rutile WO2 (P42/mnm) / LDA (VWN) (remark: doubtful) / density of states N(E) averaged over approximately EF ± 0.2 eV 0.247 states/eV per atom
CuPt (P4/mmm, no. 123), external pressure of 1.5 GPa / vdW-DF2 / mean atomic volume 15.2 Å³ per atom
HfTa2N3 (P-3m1, no. 164) / r2SCAN / calculated bandgap energy 0.00 eV
GeC5 (P3m1, no. 156) / PBEsol (remark: without LO-TO splitting) / highest Γ-point phonon frequency 1238 cm-1